Computed values

crystal, case, functional, remark, result
amorphous HfO2 with 6.7 OH per nm², "reaction O-H* + HfCp(OMe)3 → O-Hf(C5H5)(OMe)2* + MeOH (HfCp(OMe)3 = (cyclopentadienyl)trimethoxohafnium) at a full inhibitor layer of bis(dimethylamino)dimethylsilane (bound by SiMe2(NMe2)2 + H* → SiC4H12N* + C2H7N; 1.7 per nm²), 1.19 nm² cell, gas at 10 Pa", transition-state theory on HSE06-D3(BJ)//r²SCAN+rVV10, "not checked against measurements; from a constrained structure, not a true saddle; includes a rearrangement of the surface; one patch of a glass that a learned potential made; the top may be a constrained point on the way into the layer; with estimated vibrations", "log10 k_fwd (k_fwd in s⁻¹, adsorbed reactant) at 250 °C -0.6"
amorphous Al2O3 with 7.2 OH per 100 Å² of surface, "reaction O-H* + Ru(tmm)(CO)3 → O-Ru(CO)3(tmm·H)* (Ru(tmm)(CO)3 = tricarbonyl(trimethylenemethane)ruthenium) at a full inhibitor layer of aniline (bound by aniline + OH* → C6H6N* + H2O; 4.5 per nm²), in-plane cell area 1.11 nm², pressure of the gas 10 Pa", transition-state theory on HSE06-D3(BJ)//r²SCAN+rVV10, "not checked against measurements; from a constrained structure, not a true saddle; one patch of a glass that a learned potential made; the slab has a lower form; with estimated vibrations", "log10 k_fwd (k_fwd in s⁻¹, adsorbed reactant) at 250 °C -71.3"
bare Cu(111), "reaction Hf(NEtMe)4 → Hf(NEtMe)3* + NEtMe* (Hf(NEtMe)4 = tetrakis(ethylmethylamido)hafnium) at a full inhibitor layer of butylphosphonic acid (bound by BuPO3H2 → PC4H10O3* + ½ H2; 5.4 per nm²), 1.48 nm² cell, gas at 10 Pa", transition-state theory on rev-vdW-DF2//r²SCAN+rVV10, "not checked against measurements; a surface atom is drawn up, over an unknown barrier; from a constrained structure, not a true saddle; its electronic state is in doubt; with estimated vibrations", "log10 k_fwd (k_fwd in s⁻¹, adsorbed reactant) at 250 °C -24.0"
clean (0001) facet of Ru, "reaction [C4H9S]* + MoO2Cl2 → Cl* + [C4H9S]MoO2Cl* at a full inhibitor layer of butanethiol (bound by BuSH → C4H9S* + ½ H2; 5.7 per nm²), less one molecule per cell,, in-plane cell area 1.57 nm², pressure of the gas 10 Pa", transition-state theory on rev-vdW-DF2//r²SCAN+rVV10, "not checked against measurements; from a constrained structure, not a true saddle; the adsorbed precursor is ionized, so this holds only at about one per cell; the top may be a constrained point on the way into the layer; with estimated vibrations", "log10 k_fwd (k_fwd in s⁻¹, adsorbed reactant) at 400 °C 4.1"
bare TiN(100) slab, "reaction Mo(NMe2)4 → C8H23MoN4* + H* (by C-H scission, on the surface's metal atoms; Mo(NMe2)4 = tetrakis(dimethylamido)molybdenum) at a full inhibitor layer of butanethiol (bound by BuSH → C4H9S* + ½ H2; 5.6 per nm²), less one molecule per cell,, in-plane cell area 1.78 nm², pressure of the gas 10 Pa", transition-state theory on rev-vdW-DF2//r²SCAN+rVV10, "not checked against measurements; from a constrained structure, not a true saddle; its electronic state is in doubt; the inhibitors move aside, over an unknown barrier; the reference layer relaxed to a lower form; with estimated vibrations", "log10 k_fwd (k_fwd in s⁻¹, adsorbed reactant) at 250 °C -31.0"
"hydroxylated monoclinic ZrO2(-111), with 4.5 bridging OH per nm²", "reaction [C6H6N]* + MoCl5 → Cl* + [C6H6N]MoCl4* at a full inhibitor layer of aniline (bound by aniline + OH* → C6H6N* + H2O; 2.3 per nm²), 1.33 nm² cell, gas at 10 Pa", transition-state theory on rev-vdW-DF2//r²SCAN+rVV10, "not checked against measurements; from a constrained structure, not a true saddle; with estimated vibrations", "log10 k_fwd (k_fwd in s⁻¹, adsorbed reactant) at 400 °C 8.8"
"SiOCH, modeled as methylated amorphous SiO2 with 2.8 Si-CH3 and 1.4 OH per nm²", "reaction O-H* + Ru(tmm)(CO)3 → O-Ru(CO)3(tmm·H)* (Ru(tmm)(CO)3 = tricarbonyl(trimethylenemethane)ruthenium) at a full inhibitor layer of butyltrihydroxysilane (bound by Si(nBu)(OH)3 → SiC4H11O3* + H*; 2.8 per nm²), in-plane cell area 1.45 nm², pressure of the gas 10 Pa", transition-state theory on rev-vdW-DF2//r²SCAN+rVV10, "not checked against measurements; from a constrained structure, not a true saddle; one patch of a glass that a learned potential made; the slab may have a lower form; the true top may be higher; with estimated vibrations", "log10 k_fwd (k_fwd in s⁻¹, adsorbed reactant) at 250 °C -9.5"
amorphous Si3N4 with 4.3 NH2 and 4.3 NH per 100 Å² of surface, "reaction [C2H3O2]* + Ru(cymene)(chd) → [C2H3O2]Ru(cymene)* + chd (Ru(cymene)(chd) = (1,3-cyclohexadiene)(p-cymene)ruthenium) at a full inhibitor layer of acetic acid (bound by AcOH + NH2* → C2H3O2* + NH3; 4.3 per nm²), less one molecule per cell,, in-plane cell area 1.16 nm², pressure of the gas 10 Pa", transition-state theory on ωB97M-V//r²SCAN+rVV10, "not checked against measurements; from a constrained structure, not a true saddle; its edge-sharing tetrahedra may be unusually reactive; one patch of a glass that a learned potential made; the slab has a lower form; the true top may be higher; with estimated vibrations", "log10 k_fwd (k_fwd in s⁻¹, adsorbed reactant) at 250 °C -19.0"
bare C54-TiSi2(001), "reaction [C5H7O2]* + Ru(tmm)(CO)3 → [C5H7O2]Ru(tmm)(CO)2* + CO (Ru(tmm)(CO)3 = tricarbonyl(trimethylenemethane)ruthenium) at a full inhibitor layer of acetylacetone (enol) (bound by Hacac → C5H7O2* + H*; 2.6 per nm²), less one molecule per cell,, 1.57 nm² cell, gas at 10 Pa", transition-state theory on optB88-vdW//r²SCAN+rVV10, "not checked against measurements; an upper limit; from a constrained structure, not a true saddle; the slab has a lower form; the top may be a constrained point on the way into the layer; with estimated vibrations", "log10 k_fwd (k_fwd in s⁻¹, adsorbed reactant) at 250 °C -4.8"
amorphous InGaZnO4 with 6.9 OH per 100 Å² of surface, "reaction O-H* + HfCl4 → O-HfCl3* + HCl at a full inhibitor layer of aniline (bound by aniline + OH* → C6H6N* + H2O; 4.3 per nm²), in-plane cell area 1.16 nm², pressure of the gas 10 Pa", transition-state theory on rev-vdW-DF2//r²SCAN+rVV10, "not checked against measurements; from a constrained structure, not a true saddle; one patch of a glass that a learned potential made; the slab has a lower form; the top may be a constrained point on the way into the layer; with estimated vibrations", "log10 k_fwd (k_fwd in s⁻¹, adsorbed reactant) at 250 °C -3.6"
clean (110) facet of W, "reaction AlMe3 → C3H8Al* + H* (by C-H scission; AlMe3 = trimethylaluminium) at a full inhibitor layer of bis(dimethylamino)dimethylsilane (bound by SiMe2(NMe2)2 → SiC4H12N* + C2H6N*; 1.3 per nm²), in-plane cell area 1.48 nm², pressure of the gas 10 Pa", transition-state theory on rev-vdW-DF2//r²SCAN+rVV10, "not checked against measurements; a higher saddle may lie on the way; from a constrained structure, not a true saddle; the top may be a constrained point on the way into the layer; with estimated vibrations", "log10 k_fwd (k_fwd in s⁻¹, adsorbed reactant) at 250 °C 5.3"
clean (110) facet of Mo, "reaction Mo(PhEt)2 → Mo(PhEt)* + PhEt* (Mo(PhEt)2 = bis(ethylbenzene)molybdenum) at a full inhibitor layer of butanethiol (bound by BuSH → C4H9S* + ½ H2; 5.9 per nm²), in-plane cell area 1.54 nm², pressure of the gas 10 Pa", transition-state theory on rev-vdW-DF2//r²SCAN+rVV10, "not checked against measurements; a surface atom is drawn up, over an unknown barrier; from a constrained structure, not a true saddle; the top may be a constrained point on the way into the layer; with estimated vibrations", "log10 k_fwd (k_fwd in s⁻¹, adsorbed reactant) at 250 °C -74.2"
clean (0001) facet of Co, "reaction [C6H5N]H* + Ru(EtCp)2 → [C6H5N]Ru(EtCp)* + EtCpH (Ru(EtCp)2 = bis(ethylcyclopentadienyl)ruthenium) at a full inhibitor layer of aniline (bound by aniline → C6H6N* + ½ H2; 2.0 per nm²), less one molecule per cell,, in-plane cell area 1.47 nm², pressure of the gas 10 Pa", transition-state theory on optB88-vdW//r²SCAN+rVV10, not checked against measurements; with estimated vibrations, "log10 k_fwd (k_fwd in s⁻¹, adsorbed reactant) at 250 °C -6.9"
bare NiAl(110) slab, "reaction MoCl5 → MoCl4* + Cl* at a full inhibitor layer of aniline (bound by aniline → C6H6N* + ½ H2; 4.3 per nm²), in-plane cell area 0.92 nm², pressure of the gas 10 Pa", transition-state theory on optB88-vdW//r²SCAN+rVV10, "not checked against measurements; from a constrained structure, not a true saddle; the adsorbed precursor is ionized, so this holds only at about one per cell; the inhibitors move aside, over an unknown barrier; the top may be a constrained point on the way into the layer; with estimated vibrations", "log10 k_fwd (k_fwd in s⁻¹, adsorbed reactant) at 400 °C -4.7"
amorphous TiO2 with 4.1 OH per nm², "reaction [C2H3O2]* + TiCl4 → Cl* + [C2H3O2]TiCl3* at a full inhibitor layer of acetic acid (bound by AcOH + OH* → C2H3O2* + H2O; 4.1 per nm²), less one molecule per cell,, 1.46 nm² cell, gas at 10 Pa", transition-state theory on optB88-vdW//r²SCAN+rVV10, not checked against measurements; one patch of a glass that a learned potential made; with estimated vibrations, "log10 k_fwd (k_fwd in s⁻¹, adsorbed reactant) at 250 °C 2.5"